Simulation summary

* orthorhombic AlGa2N3 (space group No. 44), -1% strain applied along the [010] axis: r2SCAN longest Al bond length in the first coordination shell 1.895 Å, average lateral strain 0.242 %
* rhombohedral AsGa5P4 (space group No. 160), +1.6% strain applied along the [1-100] axis: r2SCAN (remark: doubtful) electron band mass 0.33 m_e
* trigonal HfMoN2 (space group No. 164), +0.75% strain applied along the [1-100] axis: r2SCAN electronic density of states near the Fermi level (within about 0.2 eV) 0.313 states/eV per atom
* orthorhombic MnO4V (space group No. 63), +3% strain applied along the [100] axis: LDA unit-cell parameter a 5.649 Å, lattice parameter b 8.002 Å, c lattice constant 5.595 Å, density ρ 4.462 g/cm³, mean nearest-neighbour distance 1.743 Å, smallest first-neighbour distance of manganese 1.855 Å